DFT results

HISS run on threefold-coordinated Si with two O and one Si neighbours and an unpaired dangling bond, near the SiO2/Si(001) interface (model 2), 0.9 Å into the amorphous SiO2 from interface 1, total charge -1, reaction: Si-H → bare Si + H in a nearby bond (remark: one path at one site in one model; the bonds that change differ from those named; the same calculation in HSE06 missed its lab check) finished: energy of the final state relative to the neutral passivated site alone and an electron at the conduction edge of Si = 2.99 eV